| Crystal | Symmetry | System | Method | Remark | Result |
|---|---|---|---|---|---|
| α-Ga$_{2}$O$_{3}$ | - | $\mathrm{Cu_{i}}$, charge state +1, free-carrier scattering neglected, defect concentration 1 × 10²⁰ cm⁻³, T = 300 K, RTA | r2SCAN + T-matrix and Boltzmann transport | this method missed its lab check on dopants that give free carriers; the defect's scattering is probably a little low; rough, as an atom is too loosely held to be harmonic | vibrational frequency below which modes carry 50% of the phonon heat flux 2.5 THz; phonon mean free path at 50% cumulative thermal conductivity 61 nm |
| CH$_{2}$CH$_{2}$CH$_{2}$CH$_{2}$CH$_{2}$CH$_{2}$CH$_{2}$CH$_{2}$ ring adsorbed on Rh(100) | - | - | detailed balance with unit sticking on rev-vdW-DF2 | this method missed its lab check on binding energies | log10 k$_{des}$ (s⁻¹) at 200 °C 7.1; log10 k$_{des}$ (s⁻¹) at 300 °C 8.7; log10 k$_{des}$ (s⁻¹) at 400 °C 9.8 |
| diamond-cubic Ge | Fd-3m | Si on Ge's site next to interstitial O, at the measured lattice, charge 0, Cs symmetry, local vibrational mode: the 4th highest of 4, an asymmetric Ge-Si-Ge stretch | r2SCAN | - | change in harmonic wavenumber when the defect's silicon-28 atom is replaced by silicon-30 -10.8 cm⁻¹ |
| amorphous gallium zinc oxide with an atomic Ga:Zn ratio of 1:1 | - | O atom (neighbours Ga at 1.88 Å (which has 4 O), Ga at 1.88 Å (4 O), Ga at 1.89 Å (4 O); 2.84 Å from the defect) at an O vacancy holding one H (charge +1; as H on metal; the missing O was bonded to 1 Ga and 3 Zn; nearest metals Zn at 2.0 Å, Zn at 2.0 Å, Ga at 2.1 Å, Zn at 2.1 Å and Ga at 3.2 Å) | LAK ΔSCF on r2SCAN geometries | not checked against measurements; a learned potential made the glass; without the cell's charged background, about 0.2 eV higher per unit of positive charge | O 1s core-level shift (CLS) from the mean O binding energy in the pristine film 0.56 eV |
| monoclinic ZrO2 | P21/c | Al on Zr's site next to a vacancy of O, charge 0, spin 1/2, on the O site with 3 Zr at a mean 2.09 Å, about C1 symmetry, nucleus: Zr with 6 O at 2.04 to 2.26 Å, with the most spin | PBEsol on HSE06 geometries | not checked against measurements | ⁹¹Zr quadrupole coupling constant C$_{Q}$ -51.5 MHz |
| SiO$_{2}$(101) (α-cristobalite, 4.9 single silanols/nm²) | - | band of the bend of CH bonded to two C and Hf (mixed with the C-C stretch of CH bonded to two C and Hf; the 2nd highest in wavenumber of 5 such; 2 modes per cell) at the reacting site before the step O-Hf(C5H5)(OH)2* + H2O → O-Hf(OH)3* + CpH (earlier: HfCp(NMe2)3 binds at O-H and loses NMe2 as HNMe2, then H2O replaces the grafted group's NMe2 with OH, releasing HNMe2 (twice)), cell area 1.6 nm² | rev-vdW-DF2 | not checked against measurements | I$_{IR}$ per cell (E ⊥ surface) 4.8 km/mol |
| HfO$_{2}$(001) (monoclinic, aminated, 3.8 bridging NH$_{2}$ + 3.8 bridging OH per nm²) | - | O atom (bonded to Mo; accepting an H bond from N; one of 2 alike) of intact adsorbed MoO2Cl2, surface coverage 0.95 nm⁻² | r2SCAN on r2SCAN+rVV10 geometries | the surface is metastable, as it has a lower form | Q$_{Bader}$ of O (ground state) -0.84 e; Bader charge on O in the core-hole state, including the charge of the hole -0.57 e; increase in the adsorbate's Bader electron population with the core hole (an overestimate of the charge transfer) 0.26; max–min spread in initial-state O 1s chemical shifts among like atoms 0.14 eV |
| interstitial Ni in amorphous GeO$_{2}$ | - | charge state +2, E$_{F}$ at midgap, averaged over the lowest-energy site of each cell | r2SCAN | not checked against measurements; a learned potential made the glass | solution energy relative to bulk Ni 0.24 eV; E$_{sol}$ (ref. free Ni atom) -4.35 eV |
| CuAl$_{2}$ intermetallic | I4/mcm | randomly distributed substitutional Ta on Al sites, Al-site fraction 4%, overall site fraction 2.9/100 | PBEsol | - | typical Ta–Ta nearest-neighbor distance 5.10 Å; typical shortest Ta–Cu distance for each Ta atom 2.67 Å; typical shortest Ta–Al distance for each Ta atom 2.68 Å; typical Cu–Cu nearest-neighbor distance 2.40 Å; typical shortest Cu–Al distance for each Cu atom 2.52 Å; typical Al–Al nearest-neighbor distance 2.70 Å |
| Si | - | $\mathrm{Mg_{i}}$, charge +1, spin 1/2, about Td symmetry, nucleus: Si with 4 Si at 2.35 to 2.36 Å, 9.74 Å from the atom with the most spin, mean of 12 alike | HSE06 | probably depends on the cell's size; sensitive to the k-mesh | site spin magnetisation (Voronoi-cell integration) 0.005 electrons; N$_{p}$↑ − N$_{p}$↓ in the atom's PAW sphere 0.001 electrons |
| unsupported 6-cation-layer ZrO$_{2}$ (001) slab cleaved from the monoclinic P21/c phase | - | 2 Sc_Zr and 1 V_O in a bare 2×1 cell of 54 Å², dopants in the first subsurface cation layer | r2SCAN on r2SCAN+rVV10 geometries | not checked against measurements; includes a move of the O vacancy to the surface | Sc dopant solution energy vs. bixbyite Sc$_{2}$O$_{3}$ taken in and monoclinic ZrO$_{2}$ expelled 0.359 eV per Sc; doping-induced shift of the dopant-side vacuum level relative to the far-side vacuum level -1.36 eV |
| one NH$_{3}$ molecule on a free-standing h-BN sheet one atomic layer thick with a hole made by removing 16 atoms in four pyrene-fused rings, its 10 edge atoms each bearing a single H | - | the relaxed defect's two sides differ, and one is called the upper, in its physisorption well on the way out below | r2SCAN+rVV10 | - | height of its centre of mass above the sheet's mid-plane -0.23 Å; lateral center-of-mass offset from the defect center 1.05 Å; acute angle between the line from the molecule's N to the mean of its H and the sheet's normal 87 degrees; charge carried by the molecule according to Bader partitioning 0.02 e; d$_{min}$(N_mol–H_sheet) 2.42 Å; shortest distance from the molecule's H to the sheet's H 2.42 Å |
| interstitial H in amorphous Sn-Zn oxide (Sn:Zn = 1:2) | - | 154-atom sample no. 5 | HSE06 + transition-state theory with r2SCAN prefactors | a learned potential made the glass; the activation energy is too high, to judge by measurements on In-Ga-Zn oxides | log₁₀(D / cm² s⁻¹) in charge state +1 at 100 °C -15.5; log₁₀(D / cm² s⁻¹) in charge state +1 at 200 °C -12.5; log₁₀(D / cm² s⁻¹) in charge state +1 at 300 °C -10.6; log₁₀(D / cm² s⁻¹) in charge state +1 at 400 °C -9.2 |
| gaseous RhH(PF3)2 | - | name: hydridobis(trifluorophosphine)rhodium | G0W0@ωB97X-D3(BJ)//ωB97X-D3(BJ) | not checked against measurements | ionization energy of occupied level 7, counted from the highest, degenerate levels grouped 14.4 eV; ionization energy of occupied level 8, counted from the highest, degenerate levels grouped 15.8 eV; ionization energy of occupied level 9, counted from the highest, degenerate levels grouped 16.3 eV; ionization energy of occupied level 10, counted from the highest, degenerate levels grouped 17.4 eV; ionization energy of occupied level 11, counted from the highest, degenerate levels grouped 18.6 eV; ionization energy of occupied level 12, counted from the highest, degenerate levels grouped 19.4 eV |
| a-In–Ga–Zn–O with cation ratio In:Ga:Zn = 2:1:3 | - | O atom (bonded to 1 In and 3 Zn; 2.91 Å from the defect) at interstitial H (charge -1; as H on metal; nearest metals Zn at 1.7 Å, Zn at 1.7 Å, Zn at 2.6 Å, Zn at 2.7 Å and Zn at 3.0 Å) | r2SCAN | not checked against measurements; a learned potential made the glass; usually not the lowest form at this charge; includes a lasting rearrangement of the glass; without the cell's charged background, about 0.2 eV higher per unit of positive charge; with the core hole its sign may differ | initial-state O 1s core-level shift (CLS) from the mean O binding energy in the defect-free film -0.16 eV; change in the atom's initial-state O 1s binding energy on introducing the defect 0.36 eV |
| the reaction MoBr4* + Si* → MoBr3* + SiBr* on Mo(110) precovered with 10.7 Si per nm² | - | 1.12 nm² cell | harmonic transition-state theory on optB88-vdW//rev-vdW-DF2 | the same calculation in rev-vdW-DF2 missed its lab check on clean surfaces' barriers; an adsorbed state may be short-lived; may be too fast, as any rise to the separated fragments isn't counted | base-10 logarithm of the per-site forward rate constant in s⁻¹ at 200 °C and unit coverages 8.3; base-10 logarithm of the per-site forward rate constant in s⁻¹ at 300 °C and unit coverages 9.0; base-10 logarithm of the per-site forward rate constant in s⁻¹ at 400 °C and unit coverages 9.4 |